DFT results

Within DFT-HSE06, the (010) surface of CuPdBiSe3 [P212121] (11.9 Å film) is found to have a surface formation energy of 0.5 J m-2.

Pd5Fe3 [P4/mmm] was studied in DFT-HSE06, where its calculated energy gap equals 0.0 eV.